Relaxed structures from a DFT study of Be on Si's site at the C core of the 90° Shockley partial in SiC (F-43m)

They can include metastable forms and reference structures, such as a clean host or a free molecule. Learned potentials proposed many of the starting structures, and made any amorphous part.

The defect in the dipole's cell (BeC288Si287, charge -2), relaxed in r2SCAN:
576
Lattice="15.0888 -15.1411 0.0158 16.9147 15.1411 -0.0209 0 0 12.3218" pbc="T T T"
Si 17.454 -12.285 0.012
C 12.053 -10.413 0.012
Si 13.833 -9.779 0.01
C 8.442 -7.878 0.018
C 13.822 -7.882 0.007
Si 15.608 -7.253 0.006
C 15.644 -5.363 0.005
C 20.924 -5.39 0.003
Si 6.598 -4.694 0.012
Si 17.436 -4.733 0.002
Si 22.705 -4.746 0.018
C 22.753 -2.917 0.009
C 27.837 -2.913 0.011
C 6.523 -2.802 0.007
C 17.54 -2.845 0
Si 2.87 -2.195 0.012
Si 14.036 -2.197 0.002
C 2.615 -0.307 0.033
C 14.294 -0.313 0.003
Si 0.806 0.321 0.005
Si 6.049 0.363 0.017
C 16.278 2.212 -0.002
C 27.268 2.162 0.009
Si 18.083 2.841 -0.005
Si 29.035 2.826 -0.004
Si 12.824 2.901 -0.001
C 18.153 4.734 0.001
C 23.547 4.686 0.031
C 12.866 4.765 0.005
Si 25.35 5.328 0.006
Si 14.628 5.381 0.002
Si 19.951 5.353 0.006
C 9.338 7.242 -0.004
C 14.634 7.256 0.005
C 19.966 7.254 0.003
Si 11.098 7.87 0.019
Si 16.396 7.89 0
Si 21.754 7.888 0.008
C 11.075 9.72 0.046
C 16.361 9.776 -0.004
C 21.729 9.792 -0.003
Si 12.81 10.367 0.007
Si 18.122 10.41 -0.006
C 18.029 12.299 -0.014
Si 14.45 12.908 -0.015
Si 10.914 0.502 0.138
Si 23.552 2.748 0.068
Be 24.526 -2.352 0.17
C 25.099 -0.483 0.638
Si 8.813 0.507 1.165
C 26.608 -0.473 1.337
C 9.409 -2.73 1.449
C 13.051 -12.933 1.549
C 14.737 -10.405 1.549
C 20.03 -10.367 1.53
Si 16.504 -9.77 1.547
C 11.129 -7.884 1.548
C 16.49 -7.884 1.545
C 21.776 -7.882 1.536
Si 12.929 -7.253 1.548
Si 23.547 -7.277 1.547
Si 18.263 -7.247 1.542
C 12.966 -5.351 1.548
C 18.292 -5.369 1.543
C 7.549 -5.294 1.548
Si 9.366 -4.66 1.509
Si 14.774 -4.728 1.546
Si 20.076 -4.747 1.538
C 20.156 -2.866 1.542
C 14.879 -2.836 1.547
Si 21.973 -2.287 1.509
Si 26.905 -2.326 1.542
Si 16.703 -2.205 1.538
Si 11.339 -2.15 1.526
C 22.182 -0.381 1.487
C 16.938 -0.318 1.526
Si 18.771 0.307 1.497
Si 30.168 0.309 1.513
C 3.259 2.229 1.534
C 13.647 2.22 1.54
C 18.961 2.2 1.528
C 8.448 2.319 1.465
Si 20.801 2.8 1.533
Si 4.981 2.906 1.517
Si 15.426 2.851 1.54
Si 10.2 2.951 1.524
C 15.495 4.737 1.542
C 20.846 4.711 1.544
C 26.243 4.671 1.542
C 10.219 4.796 1.537
Si 6.697 5.408 1.506
Si 11.987 5.388 1.543
Si 17.275 5.369 1.541
C 17.289 7.26 1.541
Si 13.741 7.88 1.546
Si 19.069 7.891 1.541
C 13.71 9.751 1.548
C 19.039 9.788 1.537
Si 15.453 10.399 1.536
Si 20.817 10.432 1.536
C 15.368 12.282 1.524
Si 17.101 12.931 1.524
C 16.888 14.823 1.52
Si 14.809 -12.296 1.552
Si 11.127 -9.805 1.553
Si 7.543 -7.231 1.56
C 23.539 -5.443 1.555
Si 25.277 -4.777 1.613
C 3.823 -2.812 1.556
Si 5.607 -2.143 1.569
C 5.336 -0.256 1.614
C 11.757 -0.298 1.589
Si 3.478 0.344 1.564
Si 13.502 0.33 1.558
Si 26.261 2.72 1.555
Si 22.655 5.327 1.57
C 11.986 7.244 1.554
C 22.666 7.256 1.551
C 25.241 -2.972 1.716
C 24.382 2.124 1.666
Si 23.946 0.21 1.854
C 9.091 -0.275 2.893
Si 8.6 -2.102 3.021
C 29.286 -0.333 3.018
Si 21.357 0.26 3.011
Si 27.404 0.26 2.955
Si 7.577 2.951 3.014
C 7.579 4.802 3.042
C 15.714 -12.925 3.09
Si 17.462 -12.285 3.093
C 12.05 -10.419 3.09
C 17.394 -10.401 3.087
Si 13.832 -9.782 3.088
Si 19.149 -9.757 3.08
C 8.441 -7.88 3.098
C 13.823 -7.885 3.087
C 19.131 -7.888 3.082
Si 15.608 -7.255 3.085
Si 20.898 -7.268 3.077
Si 10.235 -7.23 3.085
C 15.645 -5.365 3.084
C 20.903 -5.416 3.083
C 10.256 -5.3 3.072
Si 22.675 -4.836 3.082
Si 12.081 -4.703 3.087
Si 17.436 -4.733 3.081
Si 6.65 -4.636 3.094
C 22.673 -3.017 3.088
C 27.846 -2.899 3.097
C 12.164 -2.804 3.096
C 17.536 -2.846 3.08
C 6.645 -2.667 3.092
Si 2.863 -2.197 3.09
Si 14.027 -2.19 3.09
Si 19.339 -2.225 3.07
C 2.623 -0.306 3.089
C 14.297 -0.307 3.111
C 19.551 -0.334 3.056
Si 0.819 0.323 3.072
Si 10.865 0.349 3.091
Si 16.109 0.323 3.084
C 11.014 2.238 3.059
C 16.285 2.212 3.078
C 21.659 2.159 3.098
C 27.245 2.169 3.072
C 5.822 2.352 3.068
Si 18.09 2.839 3.073
Si 29.027 2.817 3.063
Si 12.79 2.857 3.075
C 12.845 4.735 3.082
C 18.159 4.736 3.079
C 23.543 4.688 3.134
Si 25.35 5.326 3.088
Si 9.342 5.406 3.072
Si 14.617 5.366 3.081
Si 19.958 5.357 3.083
C 14.627 7.245 3.084
C 9.337 7.253 3.08
C 19.976 7.266 3.081
Si 11.104 7.86 3.097
Si 16.392 7.885 3.081
Si 21.77 7.906 3.087
C 11.085 9.7 3.121
C 16.358 9.771 3.076
C 21.761 9.832 3.077
Si 12.813 10.369 3.09
Si 18.119 10.408 3.074
C 18.024 12.297 3.065
Si 14.452 12.916 3.055
Si 24.369 -2.359 3.228
Si 6.012 0.502 3.216
Si 23.534 2.754 3.187
C 23.845 -0.516 3.732
Si 8.105 0.512 4.25
C 22.307 -0.5 4.408
C 26.737 -0.378 4.548
C 8.437 2.321 4.549
C 13.038 -12.937 4.625
Si 14.805 -12.301 4.629
C 14.734 -10.408 4.63
C 20.029 -10.363 4.63
Si 11.147 -9.782 4.631
Si 16.502 -9.773 4.627
C 11.139 -7.871 4.624
C 16.488 -7.887 4.626
C 21.777 -7.88 4.62
Si 18.261 -7.252 4.621
Si 23.548 -7.276 4.634
Si 7.542 -7.232 4.638
Si 12.934 -7.248 4.625
C 12.971 -5.351 4.622
C 18.287 -5.375 4.623
C 23.543 -5.428 4.642
C 7.548 -5.298 4.634
Si 20.066 -4.763 4.619
Si 9.363 -4.662 4.624
Si 14.777 -4.729 4.623
C 20.136 -2.891 4.62
C 3.806 -2.83 4.624
C 14.885 -2.84 4.624
C 9.401 -2.733 4.62
Si 21.916 -2.33 4.603
Si 26.953 -2.276 4.623
Si 16.703 -2.204 4.619
Si 5.572 -2.144 4.629
C 16.94 -0.318 4.62
Si 3.416 0.336 4.647
Si 13.438 0.341 4.647
Si 18.75 0.312 4.601
Si 30.15 0.307 4.572
C 3.253 2.23 4.623
C 13.636 2.222 4.62
C 18.949 2.205 4.618
Si 15.424 2.848 4.617
Si 20.78 2.816 4.621
Si 26.338 2.802 4.64
Si 4.977 2.912 4.62
Si 10.194 2.904 4.597
C 15.492 4.735 4.621
C 20.839 4.721 4.629
C 26.278 4.714 4.625
C 10.214 4.767 4.607
Si 6.699 5.405 4.593
Si 11.983 5.374 4.624
Si 17.274 5.365 4.619
C 11.985 7.234 4.635
C 17.288 7.256 4.62
C 22.662 7.263 4.633
Si 13.743 7.872 4.625
Si 19.067 7.887 4.621
C 13.714 9.742 4.625
C 19.035 9.781 4.614
Si 15.455 10.399 4.615
Si 20.812 10.423 4.615
C 15.37 12.287 4.603
Si 17.105 12.932 4.603
C 16.892 14.825 4.587
Si 25.301 -4.817 4.674
C 25.272 -2.969 4.74
Si 11.296 -2.152 4.651
C 5.162 -0.281 4.683
C 11.575 -0.268 4.694
C 24.558 2.144 4.745
Si 22.647 5.341 4.652
Si 24.986 0.249 4.952
C 7.824 -0.283 5.96
Si 21.522 0.253 6.048
Si 8.318 -2.136 6.093
C 19.634 -0.338 6.103
C 29.361 -0.339 6.128
Si 27.561 0.257 6.084
C 21.691 2.158 6.14
C 5.873 2.257 6.145
Si 7.587 2.937 6.101
C 7.578 4.79 6.127
Si 9.344 5.391 6.146
C 18.031 12.299 6.147
Si 14.464 12.906 6.144
C 15.708 -12.926 6.172
Si 17.456 -12.284 6.173
C 12.053 -10.414 6.173
C 17.394 -10.397 6.169
Si 13.834 -9.779 6.171
Si 19.147 -9.74 6.163
C 8.441 -7.879 6.179
C 13.822 -7.882 6.168
C 19.136 -7.869 6.163
Si 15.608 -7.253 6.167
Si 20.908 -7.25 6.161
Si 10.239 -7.24 6.166
C 15.644 -5.363 6.166
C 20.927 -5.381 6.165
C 10.27 -5.326 6.152
Si 22.704 -4.782 6.181
Si 6.598 -4.693 6.173
Si 12.09 -4.714 6.162
Si 17.435 -4.732 6.163
C 22.75 -2.9 6.183
C 27.843 -2.916 6.168
C 6.523 -2.802 6.168
C 12.194 -2.822 6.161
C 17.538 -2.844 6.161
Si 2.871 -2.195 6.173
Si 14.035 -2.196 6.163
Si 19.344 -2.222 6.152
C 2.616 -0.307 6.195
C 14.293 -0.313 6.164
Si 0.808 0.321 6.167
Si 16.096 0.323 6.151
Si 6.049 0.363 6.178
C 16.277 2.212 6.159
C 27.268 2.159 6.17
C 11.071 2.346 6.153
Si 18.082 2.842 6.156
Si 23.548 2.751 6.231
Si 29.039 2.826 6.157
Si 12.824 2.9 6.16
C 18.152 4.734 6.162
C 23.548 4.685 6.192
C 12.867 4.763 6.165
Si 25.35 5.329 6.168
Si 14.628 5.38 6.163
Si 19.95 5.354 6.167
C 9.339 7.241 6.156
C 14.635 7.255 6.166
C 19.965 7.255 6.165
Si 11.103 7.857 6.177
Si 16.397 7.89 6.161
Si 21.754 7.889 6.17
C 11.08 9.713 6.203
C 16.362 9.775 6.157
C 21.729 9.792 6.159
Si 12.822 10.358 6.164
Si 18.123 10.41 6.155
Si 24.525 -2.328 6.328
Si 10.914 0.502 6.298
C 25.056 -0.498 6.77
Si 8.813 0.506 7.326
C 26.59 -0.495 7.481
C 9.409 -2.731 7.61
C 8.448 2.318 7.626
C 13.051 -12.935 7.71
Si 14.81 -12.296 7.713
C 14.737 -10.405 7.711
C 20.03 -10.367 7.691
Si 11.128 -9.806 7.715
Si 16.504 -9.77 7.709
C 11.129 -7.885 7.709
C 16.49 -7.884 7.706
C 21.775 -7.883 7.697
Si 12.928 -7.254 7.709
Si 23.547 -7.288 7.711
Si 7.543 -7.231 7.722
Si 18.263 -7.248 7.705
C 12.965 -5.351 7.708
C 18.291 -5.369 7.703
C 23.54 -5.446 7.718
C 7.548 -5.295 7.709
Si 20.072 -4.751 7.707
Si 9.366 -4.66 7.67
Si 14.773 -4.729 7.707
C 20.149 -2.869 7.699
C 3.823 -2.812 7.718
C 14.877 -2.836 7.708
Si 21.933 -2.276 7.721
Si 26.957 -2.336 7.722
Si 16.7 -2.204 7.7
Si 5.607 -2.143 7.73
Si 11.339 -2.15 7.688
C 22.173 -0.382 7.651
C 16.936 -0.317 7.687
Si 3.478 0.344 7.726
Si 13.502 0.33 7.72
Si 18.767 0.309 7.66
Si 30.168 0.309 7.676
C 3.26 2.23 7.695
C 13.647 2.22 7.702
C 18.961 2.2 7.689
Si 26.266 2.72 7.718
Si 20.8 2.8 7.697
Si 4.981 2.906 7.678
Si 10.2 2.949 7.685
Si 15.426 2.851 7.701
C 15.494 4.737 7.703
C 20.846 4.71 7.705
C 26.243 4.668 7.702
C 10.219 4.794 7.698
Si 22.655 5.326 7.732
Si 6.697 5.406 7.668
Si 11.988 5.384 7.704
Si 17.274 5.369 7.702
C 11.988 7.24 7.714
C 17.289 7.26 7.702
C 22.666 7.255 7.712
Si 13.743 7.877 7.707
Si 19.069 7.892 7.703
C 13.712 9.749 7.709
C 19.039 9.788 7.698
Si 15.456 10.397 7.698
Si 20.817 10.432 7.698
C 15.371 12.282 7.686
Si 17.104 12.93 7.686
C 16.887 14.822 7.681
Si 25.292 -4.834 7.787
C 5.336 -0.256 7.775
C 11.756 -0.298 7.75
C 24.385 2.108 7.82
C 25.257 -2.996 7.868
Si 23.927 0.22 8.05
C 9.091 -0.276 9.054
Si 27.391 0.255 9.137
C 17.394 -10.402 9.248
Si 13.83 -9.784 9.25
Si 19.149 -9.758 9.242
C 13.822 -7.887 9.247
C 19.131 -7.888 9.243
Si 15.607 -7.256 9.246
Si 20.898 -7.269 9.242
Si 10.234 -7.232 9.246
C 15.644 -5.366 9.244
C 20.903 -5.417 9.244
C 10.255 -5.301 9.232
Si 12.08 -4.703 9.248
Si 17.434 -4.734 9.244
C 22.673 -3.018 9.249
C 17.533 -2.847 9.239
Si 19.333 -2.227 9.241
Si 8.6 -2.102 9.183
C 2.623 -0.306 9.249
C 19.547 -0.335 9.216
C 29.279 -0.335 9.174
Si 0.819 0.322 9.233
Si 16.108 0.323 9.247
Si 21.349 0.259 9.185
C 11.014 2.238 9.22
C 16.285 2.212 9.239
C 27.241 2.161 9.229
C 5.821 2.351 9.229
Si 18.09 2.839 9.235
Si 29.025 2.814 9.225
Si 7.577 2.95 9.175
Si 12.79 2.857 9.237
C 12.845 4.735 9.244
C 18.158 4.735 9.24
C 7.579 4.8 9.202
Si 9.342 5.404 9.234
Si 14.617 5.366 9.243
Si 19.957 5.356 9.245
C 9.337 7.25 9.242
C 14.627 7.245 9.246
C 19.976 7.265 9.242
Si 16.392 7.885 9.242
Si 21.77 7.905 9.248
C 16.357 9.771 9.239
C 21.761 9.831 9.238
Si 18.119 10.407 9.236
C 18.024 12.297 9.227
Si 14.453 12.915 9.22
C 15.714 -12.926 9.251
Si 17.462 -12.286 9.254
C 12.048 -10.422 9.251
C 8.441 -7.882 9.259
Si 22.675 -4.839 9.259
Si 6.65 -4.636 9.256
C 27.848 -2.901 9.266
C 12.164 -2.804 9.257
C 6.645 -2.667 9.253
Si 2.862 -2.197 9.251
Si 14.027 -2.19 9.251
C 14.296 -0.307 9.272
Si 10.865 0.349 9.252
C 21.659 2.156 9.258
C 23.544 4.682 9.292
Si 25.35 5.323 9.252
Si 11.105 7.854 9.261
C 11.088 9.692 9.286
Si 12.815 10.365 9.256
Si 6.012 0.502 9.377
Si 23.54 2.745 9.358
Si 24.366 -2.364 9.462
C 23.848 -0.511 9.9
Si 8.105 0.512 10.411
C 22.308 -0.505 10.567
C 26.741 -0.388 10.717
Si 30.146 0.306 10.735
C 8.437 2.321 10.71
C 16.889 14.825 10.746
C 13.037 -12.938 10.785
Si 14.803 -12.302 10.79
C 14.733 -10.409 10.791
C 20.028 -10.364 10.791
Si 11.144 -9.786 10.793
Si 16.501 -9.774 10.789
C 11.138 -7.873 10.785
C 16.487 -7.888 10.787
C 21.777 -7.882 10.781
Si 18.26 -7.253 10.784
Si 23.547 -7.271 10.799
Si 7.542 -7.232 10.799
Si 12.933 -7.249 10.787
C 12.97 -5.351 10.783
C 18.285 -5.377 10.783
C 23.542 -5.433 10.804
C 7.548 -5.299 10.795
Si 20.066 -4.763 10.787
Si 25.293 -4.787 10.847
Si 9.363 -4.662 10.785
Si 14.776 -4.729 10.785
C 20.134 -2.893 10.774
C 3.806 -2.83 10.786
C 14.885 -2.841 10.784
C 9.401 -2.733 10.781
Si 21.935 -2.345 10.805
Si 26.909 -2.287 10.81
Si 11.296 -2.152 10.812
Si 16.704 -2.205 10.782
Si 5.572 -2.144 10.79
C 5.162 -0.282 10.843
C 16.94 -0.319 10.782
Si 3.416 0.336 10.808
Si 13.438 0.341 10.808
Si 18.75 0.311 10.765
C 3.252 2.229 10.784
C 13.635 2.222 10.781
C 18.949 2.205 10.778
Si 15.424 2.848 10.778
Si 20.781 2.814 10.785
Si 26.325 2.788 10.804
Si 4.977 2.911 10.781
Si 10.194 2.905 10.759
C 15.492 4.735 10.782
C 20.839 4.721 10.789
C 26.276 4.708 10.785
C 10.214 4.767 10.769
Si 22.649 5.338 10.812
Si 6.698 5.405 10.754
Si 11.982 5.377 10.787
Si 17.274 5.365 10.781
C 11.984 7.236 10.799
C 17.288 7.256 10.781
C 22.663 7.262 10.793
Si 13.741 7.874 10.788
Si 19.067 7.887 10.782
C 13.712 9.744 10.789
C 19.035 9.781 10.776
Si 15.452 10.399 10.778
Si 20.811 10.422 10.776
C 15.366 12.287 10.766
Si 17.101 12.932 10.765
C 25.268 -2.983 10.893
C 11.575 -0.268 10.855
C 24.552 2.13 10.907
Si 24.989 0.187 11.183
C 7.824 -0.283 12.122
Si 21.532 0.248 12.208
C 15.707 -12.926 12.333
C 17.393 -10.398 12.329
Si 19.146 -9.741 12.323
C 19.134 -7.873 12.324
Si 10.239 -7.24 12.326
Si 20.907 -7.248 12.321
C 10.271 -5.326 12.312
Si 12.09 -4.714 12.323
C 12.194 -2.822 12.322
Si 19.353 -2.226 12.314
Si 8.318 -2.136 12.254
C 19.637 -0.339 12.263
C 29.364 -0.337 12.289
Si 16.097 0.322 12.313
Si 27.556 0.257 12.252
C 21.691 2.158 12.3
C 5.873 2.257 12.306
C 11.071 2.346 12.314
Si 7.587 2.937 12.263
C 7.578 4.79 12.288
Si 9.343 5.395 12.308
